Calculated properties

An O atom (of a hydroxyl; neighbours Zn at 1.90 Å (which has 4 O), In at 2.14 Å (5 O); H at 0.972 Å; 0.97 Å from the defect) at interstitial H (charge +1; as a hydroxyl; nearest metals Zn at 2.5 Å, In at 2.7 Å, Zn at 3.0 Å, Zn at 3.1 Å and Ga at 3.4 Å) in InGaZnO4 (amorphous, low density, 5.24 g/cm³) (broadened by 1 eV, energy scale aligned to the experimental peak of ZnO) was studied in r²SCAN with half a core hole (remark: not checked against measurements; a learned potential made the glass; includes a lasting rearrangement of the glass), where its σ_peak (O K-edge absorption, 1st of 2 peaks) equals 1.34 Mb and its cross section at the 2nd of 2 maxima in the O K-edge NEXAFS equals 0.52 Mb.
Within B2GP-PLYP-D3(BJ)//ωB97X-D3(BJ), the gas-phase dissociative ionization e⁻ + Te(NEt2)(OH) → Te(NEt2) + OH⁺ + 2 e⁻ (remark: not checked against measurements) is found to have a 0 K thermochemical limit for the reaction of 15.58 eV.
Al(C2H5)3 adsorbed on the CO-precovered Al-terminated RuAl(100) surface (7.4 CO/nm²) (slab cell with a surface area of 1.07 nm²) was studied in RPBE//rev-vdW-DF2 (remark: the same calculation in rev-vdW-DF2 missed its lab check on clean surfaces; the layer rearranges into a lower form than its reference), where its adsorption energy ΔE_ads (exothermic negative) equals 1.12 eV.
The etch step (*N)(*O)2Si(OH) + H2O(g) → (*O)2Si(OH)2 + *NH (H2O breaking the Si-N back bond) on amorphous Si2N2O surface with 1.7 NH2/nm², 3.4 OH/nm² and 3.4 NH/nm² (reacting Si initially has nearest neighbors O at 1.62, 1.63 and 1.63 Å and N at 1.71 Å and loses its bond to the one at 1.71 Å, 1.18 nm² cell) was studied in r²SCAN+rVV10 (remark: its edge-sharing tetrahedra may be unusually reactive; one patch of a glass that a learned potential made; one site of one small amorphous model; the surface is metastable, as it has a lower form), where its change in zero-point energy from the separated reactants to the product equals 0.14 eV.
Within HISS, an O dangling bond (backed by one Si) near the interface of amorphous SiO2 on monolayer MoS2 (z = 0.5 Å into amorphous SiO2, with z = 0 at interface 1) (remark: one site in one model; includes a wider rearrangement of the stack; the same calculation in HSE06 missed its lab check) is found to have a trap level E_t(+1/-1) measured from E_V of the MoS2 monolayer of 1.09 eV.
Within HSE06 (relaxed in HSE06), H interstitial defect in amorphous SnO2 (averaged over sites) (remark: a learned potential made the glass; not checked against measurements; leaves out levels buried in the valence band, so may be too shallow; some of its traps are shallow in r2SCAN, and may ionise in a larger cell) is found to have a filled Kohn-Sham defect level relative to the conduction band minimum, charge -1, as a hydroxyl beside two trapped electrons of -1.09 eV.
Within PBEsol ΔSCF on r²SCAN+rVV10 geometries, a Mg atom (in C5H5Mg; bonded to 5 C, and to 3 Pd of the surface) of reacted MgCp2 (split into C5H5Mg (on Pd) and C5H5 (on Pd)) on bare Pd(111) surface (0.95 nm⁻² coverage) (remark: not checked against measurements; other products may be lower) is found to have a core-level Mg 2p3/2 binding-energy shift (relative to Mg bonded to 10 C in gaseous MgCp2, after adding the adsorbate-free surface's work function) of -1.86 eV.
V(O) in cubic Sc2O3 (N↑ − N↓ equivalent to 1 μB at q = +1 and 0 μB at q = 0) was studied in DFT-HSE06 (remark: such values missed their lab check), where its structural relaxation energy of the q = +1 state from the atomic positions of the q = 0 state equals 0.89 eV, its electron–phonon coupling strength (Huang–Rhys factor) in charge state +1, from the geometry of charge state 0 equals 16, its ħω_eff, charge state q = +1, along the +1/0 configuration coordinate equals 48 meV, its structural relaxation energy of the q = 0 state from the atomic positions of the q = +1 state equals 0.85 eV, its electron–phonon coupling strength (Huang–Rhys factor) in charge state 0, from the geometry of charge state +1 equals 15 and its ħω_eff, charge state q = 0, along the +1/0 configuration coordinate equals 47 meV.
Within DFT-HSE06, a Si dangling bond (backed by three C) with N in place of the Si near the interface of SiO2 on the polar faces of 4H-SiC (model 2) (depth 0.8 Å in the 4H-SiC, SiO2 on Si-face (0001), interface 1) (remark: one site in one model; shallow levels aren't counted) is found to have a q(E_F = E_VBM), 4H-SiC of 1 e and a stable charge state for E_F at the 4H-SiC conduction band minimum of 0.00 e.
Vanadium at the lead position in rhombohedral ordered PbZr0.5Ti0.5O3 (R3m, #160) (3a site, CN = 9 (O), d_avg = 2.77 Å) was studied in DFT-r2SCAN, where its unpaired-spin count for q = +3 equals 0.0, its unpaired-spin count for q = +1 equals 2, its unpaired-spin count for q = 0 equals 3, its unpaired-spin count for q = -2 equals 3, its μ_V in the PAW sphere at defect charge state q = +1 equals 1.82 μB and its μ_V in the PAW sphere at defect charge state q = 0 equals 2.53 μB.
Au(Hf) in ordered Hf0.5Zr0.5O2 (Pc, #7) (polar orthorhombic phase, Hf and Zr in alternate (001) planes, charge 0, spin 1/2, about C1 symmetry, nucleus: O with 2 Zr at 2.06 to 2.13 Å and 1 Au at 2.20 Å, with the most spin) was studied in DFT-HSE06, where its site-projected net spin of p character (PAW sphere) equals 0.392 electrons.
Within rev-vdW-DF2, CH3CH2I* → CH3CHI* + H* on Ru(0001) already carrying 9.8 × 10¹⁴ O adatoms/cm² (slab cell with a surface area of 1.02 nm²) (remark: this method missed its lab check on clean surfaces' barriers; the layer rearranges into a higher form than its reference, and a lower one may exist) is found to have an E_a from the adsorbed reactant of 1.34 eV and an activation energy of the reverse reaction from the separately adsorbed products of 0.80 eV.
Within LAK on r²SCAN geometries, a Ga atom (bonded to 4 O; to 5 O without the defect; 2.28 Å from the defect) at an O vacancy (charge +2; the missing O was bonded to 3 Ga and 1 Zn; nearest metals Ga at 1.9 Å, Ga at 2.3 Å, Zn at 2.5 Å, Ga at 2.8 Å and Ga at 3.0 Å) in amorphous Ga-Zn oxide (Ga:Zn = 5:1) (remark: such values missed their lab check; a learned potential made the glass; includes a lasting rearrangement of the glass) is found to have a ⁷¹Ga quadrupolar coupling constant C_Q of -24.3 MHz.
An In atom (with a share of the trapped electrons; neighbours O at 2.19, 2.19, 2.20 and 2.23 Å; nearest metal In at 2.77 Å; 4.04 Å from the defect) at interstitial H (charge -1; as a hydroxyl; nearest metals Ga at 2.4 Å, In at 2.7 Å, In at 2.8 Å, Ga at 2.8 Å and In at 3.0 Å) in amorphous In-Ga-O with In:Ga = 2:1 was studied in LAK ΔSCF on r²SCAN geometries (remark: not checked against measurements; a learned potential made the glass; it may ionize in a larger cell; metals trap two of the electrons, and in HSE06 such forms are almost never as stable as charge +1; without the cell's charged background, about 0.2 eV higher per unit of positive charge), where its In 3d core-level binding energy shift relative to the In average in the defect-free film equals -0.50 eV.
amorphous TiSi2O6 with one added Rh atom (charge state +2, averaged over the lowest-energy site in each cell) was studied in DFT-r2SCAN (remark: this method missed its lab check; a learned potential made the glass), where its d_NN of Rh equals 1.99 Å.
Within rev-vdW-DF2, atomic Cl on the Ni-terminated δ-Ni2Si(100) surface (cell axes with b < a < c, 1.9 Cl/nm², most stable site) (remark: this method missed its lab check on pure metals; the clean slab may be magnetic) is found to have an E_ads of Cl vs. HCl(g) − ½ H2(g), negative if exothermic of -1.28 eV.
Within r²SCAN+rVV10, the reaction OMe* → H2C=O* + H* (ligand's decomposition on a metal; following MeOH → OMe* + H) on bare Al(111) surface (in-plane supercell area 1.10 nm²) (remark: not checked against measurements) is found to have an E_rxn of 0.83 eV.
The band of the scissor of CH2 bonded to C and N (mixed with the antisymmetric deformation of CH3 bonded to N; antisymmetric deformation of CH3 bonded to C; 4 modes per cell) at the reacting site after the step Hf(NEtMe)4 → Hf(NEtMe)3* + NEtMe* on p(2×2) asymmetric-dimer phase of bare Ge(100) (1.3 nm² per periodic cell) was studied in DFT-PBEsol (remark: not checked against measurements; another conformer than in r2SCAN+rVV10; the product may have lower forms), where its integrated IR absorption intensity per cell, polarised along the surface normal equals 5.2 km/mol.
Within r²SCAN on HSE06 geometries, the Si(Hf)-H(i) complex in polar orthorhombic HfO2 (Pca21, #29) (charge 0, spin 1/2, about C1 symmetry, nucleus: O with 3 Hf at 2.06 to 2.13 Å, 2.78 Å from the atom with the most spin) (remark: this charge is never the stable one; the electron may be partly the host's own) is found to have a ¹⁷O C_Q of 1.50 MHz and a Voronoi atomic spin population ρ of 0.033 electrons.
Within r²SCAN+rVV10, a C atom (in C4H12NO3Si; bonded to 2 H, N and C; one of 2 alike) of the adsorbed product of the step O-SiH2(NEt2)* + O3 → O-SiH(NEt2)(OOOH)* (earlier: SiH2(NEt2)2 binds at O-H and loses NEt2 as HNEt2) on α-cristobalite SiO2(101) with 4.9 Q³ silanols/nm² (0.61 nm⁻² coverage) (remark: the product may have lower forms) is found to have a min. C-H bond distance of 1.09 Å, a distance from C to its farthest bonded H neighbor of 1.10 Å, a bond length d(C-N) of 1.48 Å, an interatomic distance between bonded C atoms of 1.52 Å and a vertical position with respect to the top non-H surface atom prior to adsorption of 1.7 Å.
Within TASK on r²SCAN geometries, monoclinic β-Ga2O3 (C2/m) with 1.67% of the Ga atoms replaced by P (6.3×10²⁰ cm⁻³) (r2SCAN cell dimensions of the dopant-free crystal, periodic neutral dopants on 4-coordinate sites with O ligands, local point group m, spin-orbit effects excluded) (remark: the same calculation in HSE06 missed its lab check) is found to have a m*_opt along a (rigid-band model of the undoped host at the same electron density) of 0.488 mₑ, a rigid-band optical effective mass of the undoped host along the b axis at the same electron density of 0.459 mₑ and a m_opt along c* of the pristine host under rigid-band electron doping to the same carrier concentration of 0.455 mₑ.
A Co atom (in C3CoO3; bonded to 3 C, and to 2 Si and Ti of the surface) of reacted Co(CO)3(NO) (split into C3CoO3 (on Si and Ti), N (on Si and Ti) and O (on Si and Ti)) on bare (001) surface of C54-TiSi2 (0.64 nm⁻² coverage) was studied in r²SCAN ΔSCF on r²SCAN+rVV10 geometries (remark: not checked against measurements; the thin slab distorts; the surface is metastable, as it has a lower form; other products may be lower; less sure for a transition metal in a compound), where its E_B(Co 2p3/2) + φ(adsorbate-free surface) − E_B(Co 2p3/2 of gaseous Co(CO)3(NO), site bonded to N and 3 C) equals -3.99 eV, its initial-state part of the Co 2p3/2 shift (relative to Co bonded to N and 3 C in gaseous Co(CO)3(NO), after adding the adsorbate-free surface's work function) equals -1.34 eV and its final-state (screening) part of the Co 2p3/2 shift (relative to Co bonded to N and 3 C in gaseous Co(CO)3(NO), after adding the adsorbate-free surface's work function) equals -2.65 eV.
An F atom (in F6Mo; bonded to Mo, and to Ga of the surface; accepting an H bond from O; one of 2 alike) of reacted MoF6 (split into F5MoO (with O from the slab, on Ga) and F (on Ga)) on hydroxylated β-Ga2O3(010), with 5.8 terminal OH and 5.8 bridging OH per nm² (coverage 0.73 per nm²) was studied in r²SCAN on r²SCAN+rVV10 geometries (remark: other products may be lower), where its F Bader charge (ground state) equals -0.74 e, its net Bader charge of the core-ionized fluorine atom, core-hole charge included equals -0.04 e, its adsorbate's uptake of Bader electrons in response to core ionisation (overstates the charge transfer) equals 0.17 and its highest minus lowest initial-state F 1s core-level shift (CLS) among like atoms equals 0.15 eV.
Within PBEsol with spin–orbit coupling + Landauer transport, the symmetric tilt boundary on the (30-31) plane of hcp hafnium, rotation axis [1-210] (remark: the same calculation in r2SCAN missed its lab check) is found to have a RA of 2.82 fΩ m², a mean probability of electron backscattering at the interface of 58.5 % and a conductance per area from the Landauer formula of 0.2079 ×10¹⁵ S/m².
Within r²SCAN with a full core hole, an O atom (of a hydroxyl; neighbours In at 2.17 Å (which has 6 O), In at 2.25 Å (6 O), In at 2.25 Å (5 O); H at 0.987 Å; 0.99 Å from the defect) at interstitial H (charge +1; as a hydroxyl; nearest metals In at 2.6 Å, In at 2.7 Å, In at 2.7 Å, In at 2.8 Å and In at 2.8 Å) in amorphous In-Zn-O with In:Zn = 5:1 (remark: such values missed their lab check; a learned potential made the glass) is found to have an O K-edge NEXAFS onset shift referenced to the same atom without the defect of 2.37 eV and a ΔE_centroid (O K-edge XAS, relative to the same atom without the defect) of 0.99 eV.
Within PBE0-D3(BJ)//ωB97X-D3(BJ), the gas-phase dissociative electron attachment e⁻ + NbPhCl4 → NbCl4⁻ + Ph (remark: not checked against measurements) is found to have a 0 K thermochemical limit for the reaction of -0.48 eV.
the BH3/cubic TaN(100) adsorption system (bare surface, distorted) (non-dissociative adsorption, θ = 0.65 nm⁻²) was studied in r²SCAN+rVV10 in VASP (remark: this method missed its lab check; may be in another magnetic state; the thin slab distorts; the surface is metastable, as it has a lower form), where its binding energy relative to ½ B2H6 (negative = more stable than ½ B2H6) equals -1.75 eV.
O_P substitutional defect at a 30° Shockley partial with P core in cubic GaP (F-43m, #216) (Burgers vector 1/6⟨112⟩, line along ⟨110⟩, glide plane (111), core structure: glide set, with its core atoms paired along the line, one defect per 15.4 Å of line) was studied in DFT-r2SCAN (remark: not checked against measurements), where its ε(+1/0) − E_VBM in the bulk equals 1.05 eV and its ε(0/-1) − E_VBM in the bulk equals 1.20 eV.
Within ωB97M-V//ωB97X-D3(BJ), gaseous Ni(allyl)(hfac) (name: (allyl)(hexafluoroacetylacetonato)nickel) (remark: not checked against measurements; the double hybrid and the other functionals disagree) is found to have a VIE of 8.20 eV.
Te-Ga-Ga-Se-Se-Ga-Ga-Te (bottom to top) Ga2SeTe bilayer of GaSe-type layers in AbbA CbbC stacking (stacking listed bottom to top, anions in uppercase) was studied in rev-vdW-DF2 (remark: not checked against measurements), where its rigid-layer shear mode frequency equals 15.6 cm^-1 and its rigid-layer compressional mode frequency equals 22.3 cm^-1.
Within RPBE, Sb diffusion along the Σ11 (113)[1-10] symmetric tilt grain boundary in fcc Ir (remark: the same calculation in r2SCAN missed its lab check) is found to have a diffusion activation energy along [1-10], including any defect formation of 2.30 eV, a diffusion activation energy along [33-2], including any defect formation of 3.37 eV, an activation energy in the easiest direction minus the bulk value of -1.20 eV and a ΔQ + E_seg for the direction of lowest activation energy, with ΔQ = Q_gb − Q_bulk of -1.81 eV.
The ligand transfer F* + SiBr(CH3)3 → Br* + SiF(CH3)3, which hands Br to a top La atom (originally bonded to 9 F) on (0001) surface of LaF3 (1.33 nm² slab cell) was studied in rev-vdW-DF2//r²SCAN+rVV10 (remark: not checked against measurements; includes a rearrangement after desorption), where its ΔE_des of the gaseous product equals -0.41 eV.